Calculated properties

Hf3Sr3Sb2P4 in P-1 | WC | density of states within about 0.4 eV of the Fermi energy: 0.240 states/eV per atom
AlNbTi2C2 in P6_3mc | r2SCAN+SOC | density of states within about 0.4 eV of the Fermi energy: 0.325 states/eV per atom
ZrCo2In in Immm | r²SCAN | density of states within about 0.4 eV of the Fermi energy: 0.763 states/eV per atom | DOS spin polarization near E_F: -13.98 % | frequency of the highest optical mode at Γ in the computed cell: 228.8 cm^-1 | largest single-site spin moment (m_max): 0.925 Bohr magnetons
La4Y2SnSiC2 in I4/mmm | r²SCAN | density of states within about 0.4 eV of the Fermi energy: 0.498 states/eV per atom | frequency of the highest optical mode at Γ in the computed cell: 446.4 cm^-1
Nb3C2 in P4/mbm | GGA-PBEsol | density of states within about 0.4 eV of the Fermi energy: 0.446 states/eV per atom
Zr3AuZn2 in P4/mmm | r²SCAN | density of states within about 0.4 eV of the Fermi energy: 0.732 states/eV per atom | frequency of the highest optical mode at Γ in the computed cell: 242.7 cm^-1
CSi3 in Cm | rev-vdW-DF2 | density of states within about 0.4 eV of the Fermi energy: 0.092 states/eV per atom
PbFe2Ba3Se9 in P-3m1 | DFT-LDA | density of states within about 0.4 eV of the Fermi energy: 0.802 states/eV per atom | DOS spin polarization near E_F: -40.61 % | largest single-site spin moment (m_max): 2.384 Bohr magnetons